## PdNi5 (P-6m2)
EAM (force field) results
volume: 11.8 Å³ per atom